At the r2SCAN on HSE06 geometries level, barium substituting for hafnium complexed with fluorine in an interstitial position in m-hafnium oxide (charge 0, spin 1/2, about C1 symmetry, nucleus: Ba with 1 F at 2.40 Å and 7 O at 2.41 to 2.70 Å, part of the defect, 2.43 Å from the atom with the most spin) (remark: a lower, rearranged state exists) shows a C_Q(¹³⁷Ba) of 91.1 MHz and a net spin within the atom's Voronoi cell of 0.038 electrons.